Within r²SCAN+rVV10, NaGa(BO3)F [P-6] is found to have a mass density of 3.53 g/cm³, a formation energy with respect to competing phases of 62 meV/atom and an energy of cohesion of 5.33 eV/atom.
Experimentally, Ca3Al2Ge3O12 (Ia-3d) has a density of 4.37 g/cm³ (garnet, powder, buoyancy in n-octane). Within DFT-r2SCAN, Ca3Al2Ge3O12 garnet is found to have a mass density of 4.36 g/cm³, a formation energy with respect to competing phases of -53 meV/atom and an energy of cohesion of 5.74 eV/atom.
Sc2Tc3Si [R-3m] was studied in DFT-r2SCAN, where its mass density equals 6.99 g/cm³, its formation energy with respect to competing phases equals 40 meV/atom and its density of states at the Fermi level equals 0.62 per eV per atom.
Within DFT-r2SCAN, Al4Ti3SnTa2Nb2O24 [Pm] is found to have a mass density of 5.74 g/cm³ and a formation energy with respect to competing phases of 35 meV/atom.
Within r²SCAN+rVV10, BiIn4Te3 [Pm-3m] is found to have a mass density of 7.35 g/cm³, a formation energy with respect to competing phases of 29 meV/atom, an energy of cohesion of 2.89 eV/atom and a density of states at the Fermi level of 0.36 per eV per atom.
When Zr3Al3C5 (P63/mmc) is measured, the density is 5.02 g/cm³ (ceramic). Zr3Al3C5 [P63/mmc] was studied in r²SCAN+rVV10, where its mass density equals 5.15 g/cm³, its formation energy with respect to competing phases equals -3 meV/atom, its energy of cohesion equals 6.86 eV/atom and its density of states at the Fermi level equals 0.08 per eV per atom.
α-SnWO4 was studied in r²SCAN+U, where its mass density equals 7.37 g/cm³ and its formation energy with respect to competing phases equals 8 meV/atom.
In the lab, BiVO4 (I41/amd) shows a density of 6.25 g/cm³ (dreyerite, X-ray). Within DFT-r2SCAN, tetragonal zircon BiVO4 [I41/amd] is found to have a mass density of 6.26 g/cm³, a formation energy with respect to competing phases of -61 meV/atom and an energy of cohesion of 5.17 eV/atom.
FeOsO4 [I41md] was studied in r²SCAN+U, where its mass density equals 8.06 g/cm³ and its formation energy with respect to competing phases equals 6 meV/atom.
Within DFT-r2SCAN, NbW3 [Pm-3n] is found to have a mass density of 16.02 g/cm³, a formation energy with respect to competing phases of 250 meV/atom, an energy of cohesion of 7.40 eV/atom and a density of states at the Fermi level of 0.73 per eV per atom.
ScRhSn [P-62m] was studied in DFT-r2SCAN, where its mass density equals 7.91 g/cm³, its energy of cohesion equals 5.15 eV/atom and its density of states at the Fermi level equals 0.524 per eV per atom.
Measurements on Ti3GeC2 (P63/mmc) find a density of 5.55 g/cm³. Within DFT-r2SCAN, Ti3GeC2 [P63/mmc] is found to have a mass density of 5.42 g/cm³, a formation energy with respect to competing phases of -9 meV/atom, an energy of cohesion of 6.48 eV/atom and a density of states at the Fermi level of 0.33 per eV per atom.
Fe2Zn [I4/mmm] was studied in DFT-r2SCAN, where its mass density equals 7.93 g/cm³, its energy of cohesion equals 3.55 eV/atom and its density of states at the Fermi level equals 0.60 per eV per atom.
Within r²SCAN+rVV10, Y4Te3Se [P-3m1] is found to have a mass density of 6.14 g/cm³, a formation energy with respect to competing phases of 5 meV/atom, an energy of cohesion of 5.14 eV/atom and a density of states at the Fermi level of 0.32 per eV per atom.
Y2CrO6 [P42/nnm] was studied in DFT-r2SCAN, where its mass density equals 4.45 g/cm³ and its energy of cohesion equals 6.20 eV/atom.
Within r²SCAN+rVV10, P2S3 [C2] is found to have a mass density of 2.27 g/cm³ and an energy of cohesion of 3.44 eV/atom.